Within r2SCAN, a (101)-oriented Fe$_{7}$Ge surface (I4/mmm, no. 139) is found to have a work function of 4.34 eV. a (101)-oriented YGe$_{3}$ surface (Cmcm, no. 63) was studied in PBEsol, where its work function equals 3.84 eV. Within r2SCAN, a (01$\bar{1}$5)-oriented Ho$_{4}$BS$_{3}$ surface (R$\bar{3}$m, no. 166) is found to have a work function of 2.48 eV. Within r2SCAN, the (110) surface of Fe2Ni5Ga (Fmmm) is found to have a work function of 4.93 eV. Within PBEsol, a (20$\bar{2}$1)-oriented NiAs-type IrSb surface is found to have a work function of 4.58 eV. a (101)-oriented Tb$_{2}$Mg$_{3}$Ni$_{2}$ surface (Cmmm, no. 65) (spin polarisation off) was studied in r2SCAN, where its work function equals 3.56 eV. a (010)-oriented V$_{2}$BC surface (Cmcm, no. 63) was studied in PBEsol, where its work function equals 4.47 eV. a (10$\bar{1}$1)-oriented Ta$_{7}$W surface (R$\bar{3}$m, no. 166) was studied in r²SCAN+rVV10, where its work function equals 3.94 eV. Within r2SCAN, a (010)-oriented SrRhCd surface (P2$_{1}$/c, no. 14) is found to have a work function of 3.16 eV. a (201)-oriented Sc$_{3}$AgS surface (Pnma, no. 62) was studied in r2SCAN, where its work function equals 3.11 eV. The (001) surface of Sc6Pd5 (Immm) was studied in r2SCAN, where its work function equals 3.08 eV. Within r2SCAN, a (110)-oriented Ti$_{4}$Fe surface (I4/m, no. 87) is found to have a work function of 3.70 eV. Within r2SCAN, a (102)-oriented Sc$_{2}$RhAl surface (P4/mmm, no. 123) is found to have a work function of 3.75 eV. Within r2SCAN, a (103)-oriented LaNi$_{5}$Ge$_{2}$ surface (Immm, no. 71) (spin polarisation off) is found to have a work function of 4.01 eV. Within r2SCAN, a (01$\bar{1}$8)-oriented ScMg$_{3}$Rh$_{4}$ surface (R$\bar{3}$m, no. 166) is found to have a work function of 4.20 eV. Within r2SCAN, a (231)-oriented Nb$_{5}$Cu$_{4}$Si$_{4}$ surface (I4/m, no. 87) is found to have a work function of 4.53 eV.